Calculated properties

RPBE//r2SCAN+rVV10 predicts that the reaction O-H* + Si(OEt)4 → O-Si(OEt)3* + EtOH (first ligand exchange) on amorphous InGaZnO4 with 6.9 OH/nm² (1.16 nm² slab cell) (remark: not checked against measurements; a more strongly bound state lies off this path; one patch of a glass that a learned potential made) has an adsorption energy before reaction (negative if bound) of 0.28 eV.
HSE06 ΔSCF on r2SCAN geometries gives an As-on-Ga antisite (AsGa) in zinc-blende GaAs (charge 0, atom: Ga with 4 As at 2.45 Å, 4.0 Å from the defect) (remark: such values missed their lab check, which had only other elements; one k-point can split like atoms by about 0.3 eV) a core-level Ga 2p binding-energy shift (relative to the perfect crystal) of 0.03 eV.
HSE06 gives a Pb dopant on a Mg site (PbMg) in rock-salt MgO (lowest-energy configuration for each charge state) (remark: not checked against measurements) a relaxation volume (charge 0) of 20.3 Å³, a slope of the formation energy with tensile biaxial strain in the (001) plane (charge 0) of -288 meV/% and a slope of the formation energy with tensile strain under uniaxial stress along [110] (charge 0) of -137 meV/%.
r2SCAN on HSE06 geometries predicts that a B dopant on a Ge site (BGe) in quartz-type GeO2 (charge +1, spin 1, about C1 symmetry, nucleus: O with 1 B at 1.48 Å and 1 Ge at 1.83 Å, 2.4 Å from the atom with the most spin) (remark: a lower, rearranged state exists) has a quadrupole coupling eQVzz/h of ¹⁷O of 7.80 MHz and a net spin on the atom (in its Voronoi cell) of 0.508 electrons.
RPBE-D3//r2SCAN+rVV10 gives GaMe3 adsorbed on fluorinated α-Al2O3(0001), with 15.3 bridging F per nm² (intact molecule, surface coverage 0.73 nm^-2) (remark: not checked against measurements) an adsorption energy (negative if bound) of -0.40 eV.
rev-vdW-DF2 predicts that Mo(OH) adsorbed on Mo/Si-terminated tetragonal MoSi2(110) has a shortest bond from adsorbate Mo to surface Si of 2.38 Å, a shortest bond from adsorbate Mo to surface Mo of 2.41 Å, a Mo-O bond length within the adsorbate of 1.92 Å and a O-H bond length within the adsorbate of 0.97 Å.
r2SCAN ΔSCF on r2SCAN+rVV10 geometries predicts that an F atom (bonded to Ti of the surface; one of 2 alike) of reacted F2 (split into 2 × F (on Ti)) on bare (100) face of TiN (adsorption density 0.86 nm⁻²) (remark: not checked against measurements; other products may be lower) has a core-level F 1s binding-energy shift (relative to F bonded to F in gaseous F2, after adding the adsorbate-free surface's work function) of -10.15 eV, an initial-state part of the F 1s shift (relative to F bonded to F in gaseous F2, after adding the adsorbate-free surface's work function) of -5.75 eV and a final-state (screening) part of the F 1s shift (relative to F bonded to F in gaseous F2, after adding the adsorbate-free surface's work function) of -4.40 eV.
rev-vdW-DF2 predicts that the band of the N-N stretch of NH bonded to Al and N (mixed with the skeletal bend at Al bonded to four N; one mode per cell) at the reacting site after the step N2H4(g) → N2H3* + H* (at two bonded surface atoms (bare Al and bare N)) on clean AlN(10-10) (lateral cell size 1.2 nm²) (remark: not checked against measurements; the product may have lower forms) has an infrared intensity (per cell, field normal to the surface) of 16 km/mol.
r2SCAN predicts that an unsupported Ø 0.93 nm nanowire with [110] axial orientation, made of NbP [#109] (Nb10P10 per period, 20 atoms in total) (remark: partly reconstructed from the ideal cut; magnetic here, unlike the bulk, perhaps spuriously; functionals differ widely on its moments; another spin state competes) has a density of states at the Fermi level of 0.621 states/(eV atom).
non-spin-polarized r2SCAN+rVV10//rev-vdW-DF2 predicts that the surface reaction CH3CH2C(O)CHCHCHCH_ads → CH3CH2C(O)CHCHCCH_ads + H_ads on single-crystal Mo(110) (remark: the same calculation in rev-vdW-DF2 missed its lab check; these minima needn't be the lowest) has a forward barrier from the local minimum just before the transition state of 0.080 eV and a reverse barrier from the local minimum just after the transition state of 1.109 eV.
LAK on r2SCAN geometries predicts that an O atom (bonded to 3 In and 1 Zn; 3.61 Å from the defect) at interstitial H (charge -1; as a hydroxyl; nearest metals Zn at 2.2 Å, In at 2.6 Å, Zn at 2.9 Å, In at 3.1 Å and In at 3.1 Å) in amorphous In-Zn oxide (In:Zn = 2:1) (remark: such values missed their lab check; a learned potential made the glass; the structure isn't a minimum in HSE06; it may ionize in a larger cell; metals trap two of the electrons, and in HSE06 such forms are almost never as stable as charge +1; includes a lasting rearrangement of the glass) has a quadrupole coupling C_Q of ¹⁷O of 1.45 MHz.
rev-vdW-DF2 predicts that tungsten atom replacing molybdenum next to a missing sulfur atom in a free-standing 2H-MoS2 monolayer (remark: a lower bound, as the guest's own compounds aren't counted; not checked against measurements) has a formation energy when neutral (Mo-rich, with W from bcc W) of 1.67 eV and a formation energy when neutral (S-rich, with W from bcc W) of 0.34 eV.
r2SCAN-D4/SMD//B3LYP-D4 gives Si–Si bond cleavage in the SiGe cluster model SiH2(OH)-Si(GeH3)3 by F⁻ in aqueous solution (plus 3 explicit H2O, etchant conc. 1 M, proceeding associatively) (remark: this method missed its lab check; the change with temperature is unreliable) a log10 of the Eyring rate per bond in s⁻¹ (80 °C, 1 mol/L of etchant) of 5.5.
r2SCAN gives a C self-interstitial (C_i) in 3C-SiC [#216] (lowest-energy configuration for each charge state) (remark: the spin is unsure; not checked against measurements) a lowest principal value of the elastic dipole (positive if it expands the crystal) (charge 0) of 13.9 eV, a middle principal value of the elastic dipole (positive if it expands the crystal) (charge 0) of 13.9 eV and a highest principal value of the elastic dipole (positive if it expands the crystal) (charge 0) of 28.3 eV.
r2SCAN on HSE06 geometries gives a Ge vacancy (VGe) in diamond-cubic Ge [#227] (at the measured lattice, charge -2, spin 1, about C3v symmetry, nucleus: Ge with 4 Ge at 2.45 to 2.46 Å, 4.27 Å from the atom with the most spin, mean of 3 alike) (remark: the ground state is unsure; probably depends on the cell's size; sensitive to the k-mesh; the isotropic part lacks core polarization) an isotropic ⁷³Ge hyperfine coupling a of -2.93 MHz and an axial ⁷³Ge hyperfine coupling b (A∥ = a + 2b) of -0.72 MHz.
ωB97M-V//ωB97X-D3(BJ) gives the gas-phase dissociation CHClBr2⁻ (in loosely held pieces) → CHClBr⁻ + Br (remark: not checked against measurements) a dissociation energy at 0 K of 2.18 eV.
RPBE gives a symmetric Σ51 (551) [1-10] tilt boundary in fcc copper (remark: not checked against measurements) a work of separation of 1.99 J/m².
HSE06 gives Ir in an interstitial position (Ir_i) in monoclinic HfO2 (lowest-energy configuration for each charge state) (remark: the supercell may bias an open shell's anisotropy; not checked against measurements) a lowest principal value of the elastic dipole (positive if it expands the crystal) (charge +2, Fermi level at the valence band top) of 5.2 eV, a middle principal value of the elastic dipole (positive if it expands the crystal) (charge +2, Fermi level at the valence band top) of 15.0 eV and a highest principal value of the elastic dipole (positive if it expands the crystal) (charge +2, Fermi level at the valence band top) of 19.9 eV.
r2SCAN ΔSCF on r2SCAN+rVV10 geometries gives a C atom (in C6H16NSi; bonded to H, N and 2 C; one of 2 alike) of reacted SiH3(NiPr2) (split into C6H16NSi (on O) and H (on Si)) on amorphous SiO2 with 4.1 OH per nm² (coverage 0.69 per nm²) (remark: not checked against measurements; one small patch, and a learned potential made the glass; the surface is metastable, as it has a lower form; other products may be lower) a core-level C 1s binding-energy shift (relative to C bonded to H, N and 2 C in gaseous SiH3(NiPr2)) of 0.14 eV, an initial-state part of the C 1s shift (relative to C bonded to H, N and 2 C in gaseous SiH3(NiPr2)) of 0.91 eV and a final-state (screening) part of the C 1s shift (relative to C bonded to H, N and 2 C in gaseous SiH3(NiPr2)) of -0.77 eV.
HSE06 + Boltzmann transport with a constant relaxation time predicts that YPd5Al2 [#139] (geometry optimized at the r²SCAN level) (remark: the same calculation in r2SCAN missed its lab check on Hall coefficients for a constant mean free path; the mean Hall coefficient's sign depends on the scattering that is assumed; so anisotropic that a polycrystal's value can lie far from the mean) has an ordinary weak-field Hall coefficient at 295 K (negative if electron-like) (field along a) of -5.48 ×10⁻¹⁰ m³/C, an ordinary weak-field Hall coefficient at 295 K (negative if electron-like) (field along c) of 0.862 ×10⁻¹⁰ m³/C and an ordinary weak-field Hall coefficient at 295 K (negative if electron-like) (averaged over directions) of -3.36 ×10⁻¹⁰ m³/C.
HSE06 predicts that Al on Ga's site with added F near the interface of amorphous SiO2 on amorphous InGaZnO4 (model 2) (6.4 Å into the amorphous InGaZnO4 from interface 1) (remark: one site in one model; the passivant doesn't stay bonded at the defect; includes a wider rearrangement of the stack; its depth differs with its charge; this method missed its lab check) has a transition level above valence band of amorphous InGaZnO4 (+2/-1) of 1.36 eV and a transition level above valence band of amorphous InGaZnO4 (+1/-1) of 1.35 eV.
PBE0-D3(BJ) on r2SCAN+rVV10 geometries predicts that the reaction Si-O + HF → Si-F + H-O of one molecule with one Si-O bond in amorphous SiOₓ with x = 1.5 (modelled as Si44O66) (at one 1.65 Å bond picked for a low product, with the attacked Si bonded to 2 O and 2 Si, and the leaving O to 2 Si at an angle of 153° to the bond) (remark: not checked against measurements; the glass is a bond-switching model) has an energy of the molecule beside the bond before it reacts (relative to the free gas and the empty glass) of -0.34 eV.
HSE06 on r2SCAN geometries predicts that an O atom (bonded to 1 In, 1 Ga and 1 Zn at 1.80 to 2.10 Å) in non-crystalline In–Ga–Zn oxide with [In]:[Ga]:[Zn] = 1:1:4 (defect-free, melt-quenched sample 3) (remark: such values missed their lab check; a learned potential made the glass) has a quadrupole coupling C_Q of ¹⁷O of 5.33 MHz.
harmonic transition-state theory on rev-vdW-DF2 gives the surface reaction CHNH_ads → CNH_ads + H_ads on single-crystal Rh(111) (remark: this method missed its lab check on barriers) a log10 of the forward rate constant in s⁻¹ (200 °C) of 6.5, a log10 of the forward rate constant in s⁻¹ (300 °C) of 7.7, a log10 of the forward rate constant in s⁻¹ (400 °C) of 8.6 and a log10 of the backward rate constant in s⁻¹ (300 °C, per site at unit coverages) of 4.9.